At the r²SCAN level, Hf2Ge (#140) (under uniaxial strain of +3% in the [100] direction) (remark: doubtful) shows a DOS near EF (about ±0.2 eV) of 0.309 states/eV per atom.